Simulation summary

Calculations on Si on the Mo site at the (114)[1-10] symmetric tilt grain boundary in C11b MoSi₂ (areal concentration: one antisite defect in every 0.81 nm²) with DFT (PBEsol) (remark: not checked against measurements) yield an E_seg,min (from a substitutional site in bulk MoSi₂, negative if bound) of -2.16 eV.
With DFT (PBEsol), we obtain for As on the Si site at the tetragonal MoSi₂(110)/O-terminated α-quartz SiO₂(0001) coincidence interface (A = 1.59 nm² per solute, coincidence lattice of 9:7 surface meshes, azimuthal rotation 19°, SiO₂ strained by 4.4% and 4%) (remark: not checked against measurements; an idealized interface, with no sites tried inside the SiO2; the partner has distorted) an E_seg,min (from a substitutional site in bulk MoSi₂, negative if bound) of -0.90 eV.
Calculations on Mn substituting for Mo at the coincidence interface of tetragonal MoSi₂(110) with Ti-terminated TiN(111) (A = 0.71 nm² per solute, coincidence lattice of 4:9 surface meshes, azimuthal rotation 0.1°, TiN strained by 0.9% and 0.6%) with DFT (PBEsol) (remark: not checked against measurements; an idealized interface, with no sites tried inside the TiN) yield an E_seg,min (from a substitutional site in bulk MoSi₂, negative if bound) of -0.57 eV.
With r2SCAN meta-GGA, we obtain for the S-for-Mo substitution at the coincidence interface of N-terminated wurtzite AlN(000-1) on tetragonal MoSi₂(110) (substitutional on Mo (1.4 Å from the interface plane, one solute per 0.71 nm²), 4:9 commensurate cells, misorientation 0.1°, AlN strains -2.8% and -3.1%) (remark: not checked against measurements; an idealized interface, with no sites tried inside the AlN; may depend strongly on the coverage; the solute relaxes over 1 Å off that site) an energy change on moving the solute from a substitutional site in bulk MoSi₂ to the segregation site of -3.98 eV.